First-principles data

1. LiBiHfS4 in Imma, No. 74: r²SCAN shifted to the HSE06 gap calculated absorption onset relative to the band gap 0.86 eV, direct optical absorption onset E_onset at 10 μm⁻¹ 2.80 eV, α at 589 nm (direct transitions only) 0.031 per μm, ideal solar cell efficiency for a 0.5 μm thick absorber with direct absorption only 6.7 %